First-principles data

r2SCAN on HSE06 geometries predicts that a defect pair of an Y-for-Zr substitution and an Al-for-Zr substitution (Y_Zr–Al_Zr) in monoclinic zirconium(IV) oxide (charge -1, spin 1/2, about C1 symmetry, nucleus: Zr with 7 O at 2.03 to 2.35 Å, 2.17 Å from the atom with the most spin) (remark: this charge is never the stable one; the isotropic part lacks core polarization; in a test radical the isotropic part was over 25% off the all-electron value) has an axial hyperfine parameter b of ⁹¹Zr (defined by A∥ = a + 2b) of -0.85 MHz.